DFT results

ωB97X-D3(BJ) gives gaseous Mg(NH2)(NEt2) (name: amido(diethylamido)magnesium) a shortest central atom–ligand distance d(Mg–N) of 1.891 Å, a maximum Mg–N distance (central atom to ligand) of 1.904 Å and a ∠N–Mg–N of 180 degrees.
ωB97X-D3(BJ) predicts that gaseous Mg(NHMe)2⁺ (doublet, cation of: bis(methylamido)magnesium) has a shortest central atom–ligand distance d(Mg–N) of 1.849 Å, a maximum Mg–N distance (central atom to ligand) of 2.069 Å and a ∠N–Mg–N of 176 degrees.